[DFT-HSE06] 4H-SiC, (Ge_Si + B_C) complex, 4H polytype, charge +1, spin 1, on the hexagonal site of Si and the quasi-cubic site of C, about C1 symmetry, nucleus: Si with 3 C at 1.88 to 1.89 Å and 1 B at 1.93 Å, 1.93 Å from the atom with the most spin (remark: the ground state is unsure): atomic spin population (Voronoi partitioning) = 0.002 electrons, integrated s spin density inside the atomic PAW sphere = -0.004 electrons, p-orbital spin population in the atom's PAW sphere = -0.009 electrons, d-orbital spin population in the atom's PAW sphere = 0.010 electrons
[DFT-HSE06] zincblende GaP in F-43m, Hg_Ga, charge 0, spin 1/2, about Cs symmetry, nucleus: Ga with 4 P at 2.33 to 2.37 Å, 2.33 Å from the atom with the most spin (remark: probably depends on the cell's size; sensitive to the k-mesh): atomic spin population (Voronoi partitioning) = 0.000 electrons, integrated s spin density inside the atomic PAW sphere = -0.002 electrons, p-orbital spin population in the atom's PAW sphere = -0.003 electrons, d-orbital spin population in the atom's PAW sphere = 0.006 electrons
[PBEsol on HSE06 geometries] zinc-blende InP in F-43m, Si on P's site, charge 0, spin 1/2, about Cs symmetry, nucleus: P with 4 In at 2.56 to 2.59 Å, 4.14 Å from the atom with the most spin, mean of 2 alike (remark: sensitive to the k-mesh): atomic spin population (Voronoi partitioning) = 0.044 electrons
[r2SCAN on HSE06 geometries] zircon-type HfSiO4, (N_O + F_O) complex, charge -1, spin 1/2, about Cs symmetry, nucleus: Si with 1 N at 1.63 Å, 2 O at 1.65 Å and 1 Si at 2.64 Å, with the most spin (remark: this charge is never the stable one): atomic spin population (Voronoi partitioning) = 0.398 electrons
[r2SCAN on HSE06 geometries] c-Si, (Mn_i + Ga_Si) complex, charge 0, spin 2, about Cs symmetry, nucleus: Mn with 9 Si at 2.45 to 2.80 Å and 1 Ga at 2.49 Å, part of the defect and with the most spin: atomic spin population (Voronoi partitioning) = 3.619 electrons
[r2SCAN on HSE06 geometries] C in Fd-3m, In on C's site, charge 0, spin 1/2, about C3v symmetry, nucleus: C with 4 C at 1.52 to 1.55 Å, 5.41 Å from the atom with the most spin, mean of 3 alike: atomic spin population (Voronoi partitioning) = 0.009 electrons
[r2SCAN on HSE06 geometries] monoclinic HfO2 in P21/c, La on Hf's site next to S on O's site, charge 0, spin 1/2, on the O site with 3 Hf at a mean 2.08 Å, about C1 symmetry, nucleus: Hf with 6 O at 2.04 to 2.24 Å and 1 S at 2.45 Å, 2.45 Å from the atom with the most spin (remark: this charge is never the stable one): atomic spin population (Voronoi partitioning) = 0.011 electrons
[DD-PBE0 on HSE06 geometries] wurtzite AlN in P63mc, Ca on Al's site next to Ca on Al's site, charge -1, spin 1/2, about Cs symmetry, nucleus: Al with 4 N at 1.87 to 1.90 Å, 4.5 Å from the atom with the most spin, mean of 2 alike: atomic spin population (Voronoi partitioning) = 0.004 electrons
[r2SCAN on HSE06 geometries] theta-Al2O3, (V_O + Hf_Al) complex, charge 0, spin 1/2, on the Al site with 6 O at a mean 1.93 Å and the O site with 3 Al at a mean 1.79 Å, about Cs symmetry, nucleus: Hf with 5 O at 2.07 to 2.27 Å, part of the defect and with the most spin: atomic spin population (Voronoi partitioning) = 0.477 electrons
[r2SCAN on HSE06 geometries] diamond-cubic Ge in Fd-3m, Bi on Ge's site next to P on Ge's site, at the measured lattice, charge +1, spin 1/2, about Cs symmetry, nucleus: Ge with 4 Ge at 2.43 to 2.44 Å, 3.76 Å from the atom with the most spin, mean of 2 alike (remark: this charge is never the stable one): atomic spin population (Voronoi partitioning) = 0.011 electrons
[DD-PBE0 on HSE06 geometries] ordered Hf0.5Zr0.5O2 in Pc, (V_O + La_Zr) complex, polar orthorhombic phase, Hf and Zr in alternate (001) planes, charge 0, spin 1/2, on the O site with 1 Hf and 2 Zr at a mean 2.11 Å, about C1 symmetry, nucleus: Hf with 6 O at 2.04 to 2.20 Å, with the most spin: atomic spin population (Voronoi partitioning) = 0.250 electrons
[DD-PBE0 on HSE06 geometries] zincblende GaAs, (V_Ga + Sn_Ga) complex, charge -1, spin 1/2, about C1 symmetry, nucleus: Ga with 4 As at 2.45 to 2.48 Å, 2.45 Å from the atom with the most spin (remark: probably depends on the cell's size; sensitive to the k-mesh): atomic spin population (Voronoi partitioning) = 0.011 electrons
[DD-PBE0 on HSE06 geometries] beta-Si3N4, Pd_Si, charge -1, spin 3/2, about Cs symmetry, nucleus: Pd with 4 N at 1.95 to 2.03 Å, part of the defect and with the most spin (remark: the ground state is unsure): atomic spin population (Voronoi partitioning) = 1.554 electrons
[DD-PBE0 on HSE06 geometries] α-quartz SiO2 in P3221, Tc on Si's site, charge 0, spin 1/2, about C2 symmetry, nucleus: Tc with 4 O at 1.85 to 1.86 Å, part of the defect and with the most spin (remark: the ground state is unsure): atomic spin population (Voronoi partitioning) = 0.779 electrons
[PBEsol on HSE06 geometries] monoclinic ZrO2 in P21/c, (Mg_Zr + C_O) complex, charge +1, spin 1/2, on the O site with 3 Zr at a mean 2.09 Å, about C1 symmetry, nucleus: Mg with 4 O at 1.95 to 2.05 Å and 1 C at 2.10 Å, part of the defect, 2.1 Å from the atom with the most spin (remark: this charge is never the stable one): atomic spin population (Voronoi partitioning) = 0.075 electrons
[r2SCAN on HSE06 geometries] rutile GeO2 in P42/mnm, Hg_Ge, charge -1, spin 1/2, about D2h symmetry, nucleus: Hg with 6 O at 2.09 to 2.15 Å, part of the defect and with the most spin: atomic spin population (Voronoi partitioning) = 0.297 electrons